Simulation summary

crystal; case; theory; remark; C 1s BE (vs. E_vac of the adsorbate-free surface, one-point calibration to experiment) [eV]
(101) face of alpha-cristobalite SiO2 carrying 4.9 hydroxyls per square nanometre as single silanols; "C atom (in C4H8O; bonded to H, O and C, and to O of the surface) of reacted butanal (turned into C4H9O2 (with OH from the slab, on Si)), adsorbed at a surface density of 0.61 × 10¹⁴ per cm²"; PBEsol ΔSCF on r²SCAN+rVV10 geometries; "its lab check passed, but had no case like this; other products may be lower"; 293.54